Calculated properties

WSeTe [P3m1] (at 2 GPa) was studied in PBE+D3(BJ), where its Fermi-level density of states equals 0.292 states/eV per atom and its mean Fermi speed equals 3.667 10⁵ m/s.
cubic ordered Si₀.₅Sn₀.₅ [Fm-3m] was studied in GGA-PBE, where its Fermi-level density of states equals 0.547 states/eV per atom and its mean Fermi speed equals 12.71 10⁵ m/s.
Within GGA-PBEsol, tetragonal ScZn₄ [I4/mmm] is found to have a Fermi-level density of states of 0.256 states/eV per atom.
rhombohedral ErTaC₂ [R-3m] was studied in GGA-PBEsol, where its Fermi-level density of states equals 1.761 states/eV per atom, its mean Fermi speed equals 0.943 10⁵ m/s, its spin polarisation near the Fermi level equals -89.47 % and its maximum spin magnetic moment on a single atom equals 2.734 Bohr magnetons.
Within r2SCAN meta-GGA, alpha-Ta2C [P-3m1] (+2.4% biaxial strain in the (0001) plane, other dimensions held) is found to have a Fermi-level density of states of 0.238 states/eV per atom and a mean Fermi speed of 4.637 10⁵ m/s.
hexagonal Ti₆BSi₂ [P-62m] was studied in AM05, where its Fermi-level density of states equals 0.606 states/eV per atom.
orthorhombic Rb₂CoSe₂ [Ibam] (at the lattice parameters of Cs₂CoSe₂) was studied in GGA-PBE, where its Fermi-level density of states equals 0.858 states/eV per atom, its spin polarisation near the Fermi level equals -100 % and its maximum spin magnetic moment on a single atom equals 2.275 Bohr magnetons.
Within RPBE, hexagonal IrPd₃ [P-6m2] (at the lattice parameters of IrRh₃) is found to have a Fermi-level density of states of 1.641 states/eV per atom.